DFT results

| Formula | Symmetry | Method | Principal component of the electric field gradient at the lanthanum site [×10²¹ V/m²] | EFG asymmetry (La) | Absolute value of eQV_zz/h at the lanthanum nucleus [MHz] | Highest nuclear quadrupole resonance frequency of lanthanum [MHz] | Principal component of the electric field gradient at the titanium site [×10²¹ V/m²] | EFG asymmetry (Ti) |
|---|---|---|---|---|---|---|---|---|
| La2TiIr4Ga3 | P-4m2 | DFT-r2SCAN | 1.36 | 0.85 | 6.75 | 1.33 | 0.74 | 0.00 |